Simulation summary

amorphous InGaZnO4 of low density (5.53 g/cm³), In atom (neighbours O at 2.07, 2.08, 2.09, 2.23, 2.27 and 2.49 Å; nearest metal Zn at 3.05 Å; 4.7 Å from the defect) at an O vacancy (charge +1; the missing O was bonded to 1 In, 1 Ga and 2 Zn; nearest metals Ga at 1.8 Å, Zn at 2.0 Å, In at 2.3 Å, Zn at 2.6 Å and Ga at 3.5 Å)
functional: r2SCAN meta-GGA
remark: a learned potential made the glass; this form is never the stable one in HSE06
net s spin on the atom (in its PAW sphere): 0.003 electrons
net p spin on the atom (in its PAW sphere): 0.002 electrons
net d spin on the atom (in its PAW sphere): 0.001 electrons